First-principles data

tetragonal CuFe4AlS8 in No. 81 was studied in DFT (r2SCAN), where its magnetic moment per atom equals 0.00 μB per atom.
Within DFT (r2SCAN), orthorhombic Ag3Ge in No. 59 is found to have a magnetic moment per atom of 0.00 μB per atom.
Within r²SCAN+U, rhombohedral TiVO3 in No. 148 is found to have a magnetic moment per atom of 0.00 μB per atom.
Within r²SCAN+U, Mo2O4(P2O7) in Cc is found to have a magnetic moment per atom of 0.00 μB per atom.
Within r²SCAN+rVV10, orthorhombic RuSiSe in No. 31 is found to have a magnetic moment per atom of 0.00 μB per atom.
tetragonal Ag4SeO4 in No. 82 was studied in HSEsol, where its magnetic moment per atom equals 0.00 μB per atom.
rhombohedral K3C4S in No. 166 was studied in DFT-PBEsol, where its magnetic moment per atom equals 0.00 μB per atom.
Within DFT (r2SCAN), rhombohedral AlB4P4N in No. 160 is found to have a magnetic moment per atom of 0.00 μB per atom.
Nd2Zn5Ge4 in Amm2 was studied in DFT (r2SCAN) (remark: 4f moments left out), where its magnetic moment per atom equals 0.00 μB per atom.
triclinic CuCdSi3Sb5 in No. 1 was studied in r²SCAN+rVV10, where its magnetic moment per atom equals 0.00 μB per atom.
SrMgBiH in P4/nmm was studied in hybrid DFT (HSE06), where its magnetic moment per atom equals 0.00 μB per atom.
orthorhombic Be3SiS5 in No. 20 was studied in r²SCAN+rVV10, where its magnetic moment per atom equals 0.00 μB per atom.